Calculated properties

Q: What does r²SCAN+U give for Li₂Ni₃F₈ (space group C2/m, no. 12)?
A: The average volume per atom is 11.1 Å³/atom.